DFT results

r²SCAN+rVV10 predicts that BiSbTe₃ in R3m has a mean Bader effective charge QB of Bi of 0.75 e, a mean Bader effective charge QB of Sb of 0.62 e and a mean Bader effective charge QB of Te of -0.46 e.

r2SCAN gives Ba₂BiO₉ScTi₂ in Cmmm a mean Bader effective charge QB of Ba of 1.57 e, a mean Bader effective charge QB of Bi of 1.92 e, a mean Bader effective charge QB of Sc of 2.08 e, a mean Bader effective charge QB of Ti of 2.33 e and a mean Bader effective charge QB of O of -1.31 e.

r2SCAN gives F₅GeIn in Immm a mean Bader effective charge QB of In of 2.22 e, a mean Bader effective charge QB of Ge of 1.61 e and a mean Bader effective charge QB of F of -0.77 e.

r²SCAN+rVV10 predicts that Y3As2 in P-3m1 has a mean Bader effective charge QB of Y of 1.33 e and a mean Bader effective charge QB of As of -2.00 e.

r2SCAN predicts that Ga₂Rh₇Sr₃ in R3̄m has a mean Bader effective charge QB of Sr of 1.32 e, a mean Bader effective charge QB of Rh of -0.68 e and a mean Bader effective charge QB of Ga of 0.41 e.

r²SCAN+rVV10 gives Bi₂Cs₃Ga in Ibam a mean Bader effective charge QB of Cs of 0.66 e, a mean Bader effective charge QB of Ga of 0.16 e and a mean Bader effective charge QB of Bi of -1.08 e.

r²SCAN+U gives F₉Ir₂Ni in P321 a mean Bader effective charge QB of Ni of 1.56 e, a mean Bader effective charge QB of Ir of 2.00 e and a mean Bader effective charge QB of F of -0.62 e.

r²SCAN+rVV10 predicts that C₁₆H₁₂O₂S₂ in P2₁/c has a mean Bader effective charge QB of C of 0.08 e, a mean Bader effective charge QB of H of 0.06 e, a mean Bader effective charge QB of O of -1.16 e and a mean Bader effective charge QB of S of 0.20 e.

r2SCAN predicts that As₂Si₂Y₅ in Cmce has a mean Bader effective charge QB of Y of 1.58 e, a mean Bader effective charge QB of Si of -2.01 e and a mean Bader effective charge QB of As of -1.95 e.

r2SCAN gives ScHfPd2Al4 in Amm2 a mean Bader effective charge QB of Sc of 1.55 e, a mean Bader effective charge QB of Hf of 1.42 e, a mean Bader effective charge QB of Pd of -3.26 e and a mean Bader effective charge QB of Al of 0.89 e.

r2SCAN predicts that Hf4GaSnC2 in P-6m2 has a mean Bader effective charge QB of Hf of 1.66 e, a mean Bader effective charge QB of Ga of -1.11 e, a mean Bader effective charge QB of Sn of -0.98 e and a mean Bader effective charge QB of C of -2.27 e.

r²SCAN+rVV10 predicts that C10H10Cl4CuN2S in P-1 has a mean Bader effective charge QB of N of -1.35 e, a mean Bader effective charge QB of H of 0.22 e, a mean Bader effective charge QB of Cu of 0.96 e, a mean Bader effective charge QB of C of 0.19 e, a mean Bader effective charge QB of S of 0.27 e and a mean Bader effective charge QB of Cl of -0.65 e.